formula  space group  system  theory  remark  result  measured
Li4MgZr15N20  P4/m  -  r2SCAN, for the best-conducting or the mean polarisation  -  energy of the lowest plasmon for the best-conducting or the mean polarisation 1.80 eV  -
orthorhombic Lu3BS6  Cmc2_1  -  r2SCAN+D3  -  volume 20.0 Å³ per atom  -
rhombohedral Ag3Cd3Ga11Te20  R3  -  HSE06  -  calculated band gap 1.78 eV  -
monoclinic SiTe2O8  P2  -  HSE06  -  net magnetic moment 0.00 μB per atom  -
rhombohedral KYTe2  R-3m  -  HSE06  -  calculated band gap 2.03 eV  -
hexagonal TbCo3B2  P6/mmm  -  r2SCAN+rVV10  -  shear modulus 142 GPa; Young's modulus 349 GPa  -
tetragonal vanadium(V) oxyfluoride  P-42_1m  -  DD-r2SCANH  -  calculated band gap 7.79 eV  -
Sc4SnS8  C2/m  -  r²SCAN  -  volume 22.4 Å³ per atom  -
triclinic Zn2FeWO6  P1  -  r2SCAN+U  -  shear modulus 60 GPa; Young's modulus 159 GPa  -
MnSc2S4  Fd-3m  temperature: 300  Boltzmann equation in the hybrid HSE06  -  mean width of the phonons, as a share of their frequency, at 300 K by the Boltzmann equation in HSE06 1.27 %; share of the lattice thermal conductivity that is tunnelling between modes at 300 K by the Boltzmann equation in HSE06 3.86 %  -
cubic ZrZn3  Pm-3m  -  GGA-PBEsol  -  bulk modulus 109 GPa  -
cubic LiTi3N4  Pm-3m  spin-orbit: if heavy  r²SCAN  -  phonon-limited resistivity at 300 K along the best direction in r2SCAN, with any correction for spin-orbit coupling 23.76 μΩ cm; ratio of the highest to the lowest resistivity by direction in r2SCAN, with any correction for spin-orbit coupling 1.00; phonon-limited resistivity at 77 K by Ziman's formula in r2SCAN, with any correction for spin-orbit coupling 1.33 μΩ cm; rise of the phonon-limited resistivity with temperature at 300 K in r2SCAN, with any correction for spin-orbit coupling 0.491 % per K; Drude lifetime of the electrons at 300 K 9.0 fs; plasma energy in r2SCAN 4.79 eV  -
hexagonal copper(II) oxide  P6_222  -  r2SCAN+U with independent particles and r2SCAN+U's gap, at long wavelengths  -  long-wave birefringence by independent particles 0.350; long-wave refractive index by independent particles 2.77  CuO (tenorite, C2/c): size of the birefringence = 0.54 (single crystal), refractive index = 2.63 (at 589 nm)
monoclinic LiMo3N4  Pc  -  r²SCAN  -  calculated least direct gap 0.37 eV  -
Ca5VO6  C2/m  -  Boltzmann equation in the hybrid HSE06  without scattering by spins  ratio of the best direction's lattice thermal conductivity to the worst's at 300 K by the Boltzmann equation in HSE06 1.16; lattice thermal conductivity in its worst direction at 300 K by the Boltzmann equation in HSE06 14.87 W/(m K); mean lattice thermal conductivity in HSE06 at 300 K 15.9 W/(m K)  -
tetragonal YTh2H6  I4/mmm  -  r²SCAN  -  net magnetic moment 0.00 μB per atom  -
tetragonal K6Mg3H4F8  I-4m2  carriers: holes  HSE06 with spin-orbit coupling where it matters, averaged at 300 K, over all directions  -  mean hole mass in HSE06 1.30 mₑ  -
tetragonal In4GeTe5 (100)  I4/m  -  r2SCAN+rVV10  -  surface energy 0.41 J/m²  -
triclinic Fe4WO9  P-1  -  r2SCAN+U  -  bulk modulus 190 GPa  -
trigonal LaNb7O19  P321  -  r2SCANh  -  electronic permittivity 5.41; lowest optical vibration at Γ 45 cm⁻¹; highest vibration at Γ, with the longitudinal shift 1000 cm⁻¹  -
orthorhombic Ca4GaSn3  Pmm2  -  r²SCAN  -  width of the hyperbolic range of photon energy 0.60 eV; chroma C* 5; lightness L* 74; redness a* -4; yellowness b* -1; least plasma energy over polarisations 0.95 eV  -
rhombohedral FeMoO3  R-3  -  r2SCANh  -  volume 10.7 Å³ per atom  -
hexagonal Ti5Pt3 (11-22)  P6_3/mcm  -  GGA-PBEsol  -  work function 4.10 eV  -
monoclinic Li3ScTi4Co2Ni3Ge5  C2  -  r²SCAN  -  formation energy -0.61 eV per atom  -